{"formula": "breakdown of RhCl(CO) already adsorbed on rhodium (100) into RhCl* and CO*", "xc": "rev-vdW-DF2", "remark": "this method puts whole depositions too far uphill", "surface reaction energy ΔE, each adsorbate in its own cell [eV]": 0.10}
{"formula": "short-circuited TiN(111)/Pca2_1-Hf0.5Zr0.5O2(001)/TiN(111) heterostructure with each electrode terminated by its Ti plane", "case": "8 cation planes thick, ordered alloy, rock-salt TiN strained to fit the film, abrupt single-domain model, polarization counted from cubic fluorite, with Sc in place of all the outermost cations and 1/2 O removed for each outermost cation at its top interface, polarized toward the top interface, at the interface that the polarization points away from", "xc": "r²SCAN+rVV10", "remark": "not checked against measurements; the film became distorted at an interface", "d_int (last cation plane of the film to first plane of the electrode) [angstrom]": 2.77, "first-layer buckling of the electrode [angstrom]": 0.16, "Q_Bader/A of the electrode's nearer half [e/nm²]": 6.09, "average Bader charge per O atom in the film's outermost O layer [e]": -1.40, "maximum height of the film's O atoms above its outermost cation plane [angstrom]": 1.66}
{"formula": "amorphous indium-zinc oxide (1:2 In:Zn)", "case": "O atom (bonded to 2 In and 2 Zn; 2.86 Å from the defect) at an O vacancy holding two H (charge 0; as two H on metals; the missing O was bonded to 2 In and 2 Zn; nearest metals In at 2.1 Å, Zn at 2.2 Å, Zn at 2.4 Å, In at 2.8 Å and Zn at 3.0 Å)", "xc": "r2SCAN", "remark": "such values missed their lab check; a learned potential made the glass; includes a lasting rearrangement of the glass; the sign means little, as η is near 1", "¹⁷O quadrupole coupling C_Q (eQV_zz/h) [MHz]": 1.92, "η (EFG)": 0.90}
{"formula": "rutile SnO2", "case": "Ca-on-Sn substitution (Ca_Sn), charge -1, spin 1/2, about Cs symmetry, nucleus: Sn with 6 O at 1.96 to 2.14 Å, 2.14 Å from the atom with the most spin", "xc": "HSE06", "remark": "the isotropic part lacks core polarization", "isotropic ¹¹⁹Sn hyperfine coupling constant A_iso [MHz]": 111, "axial component b of the tin-119 hyperfine tensor (A∥ = A_iso + 2b) [MHz]": 5.63}